Calculated properties

We ran r2SCAN+SOC on n-type carriers in Bi1 Mg1 O6 Te1 (P-31c, no. 163) (remark: The undoped crystal's own electrons and holes change the coefficient by 10 μV/K or more up to 10²¹ per cm³ at 300 K, up to 10²¹ at 600 K and up to 10²¹ at 900 K, and the second set's often at heavier doping and lower temperature too. Those values, of which some even have their sign reversed, hang on the overlap, and on giving electrons and holes the same relaxation time. r2SCAN can close a real gap. HSE06 gives these bands no gap) and found that its maximum power factor divided by relaxation time at room temperature is 5.6 ×10¹⁰ W/(m K² s) and its maximum power factor divided by relaxation time at 600 K is 0.13 ×10¹⁰ W/(m K² s).

We ran r2SCAN and r2SCAN+rVV10 on B8 MgTe and found that its high-frequency dielectric constant is 7.59, its ε_ionic is 9.97, its optical refractive index is 2.75, its birefringence is 0.014, its sub-bandgap reflectance is 0.218 and its electronic polarisability is 8.53 Å³ per formula unit.

We ran HSE06+SOC on MgPtAu2O4 (P2/m) and found that its S_undoped(600 K) with DOS scattering is 503 uV/K and its S_undoped(900 K) with DOS scattering is 340 uV/K.

When Cu1 O2 Pd1 (Pmna, no. 53) is calculated with r2SCAN meta-GGA, the pressure coefficient of the highest-frequency mode is 5.0 cm-1/GPa, the Grüneisen constant of the highest-frequency vibration is 1.32, the minimum Grüneisen coefficient of vibrational modes with wavenumbers of at least 50 cm-1 is 0.0 and the K0 is 166 GPa.

We ran r2SCAN meta-GGA on B2 Ba1 O6 Zn2 (P212121, no. 19) (remark: signs depend on the cell's orientation) and found that its e14 component of the piezoelectric stress tensor is 0.37 C/m², its e25 component of the piezoelectric stress tensor is -0.01 C/m² and its e36 component of the piezoelectric stress tensor is -0.03 C/m².

When Ag2MgScF7 (Imm2) is calculated with r2SCAN meta-GGA (remark: has imaginary modes), the most imaginary phonon frequency is -30 cm⁻¹, the highest lattice vibrational frequency is 605 cm⁻¹ and the highest longitudinal-optic mode frequency at the Brillouin zone centre is 605 cm⁻¹.

We ran r2SCAN+rVV10 on Cu1 In5 Se8 (P-42m, no. 111) and found that its copper phonon band centre is 111 cm⁻¹, its indium phonon band centre is 123 cm⁻¹ and its selenium phonon band centre is 144 cm⁻¹.

When p-type transport in δ′-SrSiO3 (P21/c, no. 14) is calculated with HSE06+SOC (remark: The holes are so heavy that they may hop rather than move in bands, which the calculation assumes), the thermoelectric power at 600 K and a carrier density of 1e+18 cm⁻³ is 776 uV/K, the thermoelectric power at 600 K and a carrier density of 1e+19 cm⁻³ is 577 uV/K, the thermoelectric power at 600 K and a carrier density of 1e+20 cm⁻³ is 378 uV/K and the thermoelectric power at 600 K and a carrier density of 1e+21 cm⁻³ is 173 uV/K.